First-principles data

PBEsol gives the (100) surface of CdHg4S2Se3 [I-4m2] (4.3 Å film) an E_vac − E_VBM of 5.36 eV.
LDA predicts that a Sn-on-In substitution in PaRu2In [I4/mmm, no. 139] (biaxial ε∥ = -0.8% on (001), 25% Sn) (remark: doubtful: the average over energy may be far from the value at the Fermi level itself, and can even change the other way) has an electronic density of states near the Fermi level (within about 0.4 eV) of 1.092 states/eV per atom.
HSE06 gives a Hg-on-Tl substitution in TlPdF3 [Pm-3m, no. 221] (substitution level 1/8) an electronic density of states near the Fermi level (within about 0.4 eV) of 0.257 states/eV per atom.
PBEsol predicts that the CuAl2-type dichromium boride(101) surface (film 6.5 angstroms in thickness) has an electronic density of states near the Fermi level (within about 0.2 eV) of 0.976 states/eV per atom.